the gas-phase dissociative electron attachment e⁻ + AlF(NH2)2 → AlF(NH2) + NH2⁻; B2GP-PLYP-D3(BJ)//ωB97X-D3(BJ) (remark: not checked against measurements); 0 K thermochemical threshold energy 3.91 eV
gas-phase ion-pair formation e⁻ + SiHMe → SiMe⁺ + H⁻ + e⁻; CCSD(T)//ωB97X-D3(BJ) (remark: not checked against measurements); 0 K thermochemical threshold energy 9.51 eV
the gas-phase ion-pair formation e⁻ + CH2FCF3 → CF3⁻ + CH2F⁺ + e⁻, parent molecule: 1,1,1,2-tetrafluoroethane; B2GP-PLYP-D3(BJ)//ωB97X-D3(BJ) (remark: not checked against measurements); 0 K thermochemical threshold energy 11.40 eV
gas-phase electron-impact dissociative ionization AsH₂(SiH₃) + e⁻ → SiH₃⁺ + AsH₂ + 2e⁻; CCSD(T)//ωB97X-D3(BJ) (remark: not checked against measurements); 0 K thermochemical threshold energy 10.80 eV